titanium disilicide (Cmcm), self-supporting film (orientation (001), thickness 0.71 nm), 4-layer slab; RPBE on rescaled r2SCAN geometries (remark: this method missed its lab check on elements' work functions); electron work function: 4.33 eV
titanium nitride (Fm-3m), free-standing wire, 1.6 nm across and running along [100],, wire stoichiometry Ti₄₅N₄₅, 90 atoms in the 1D unit cell; PBEsol on rescaled r2SCAN geometries (remark: this method missed its lab check on elements' work functions); electron work function: 2.88 eV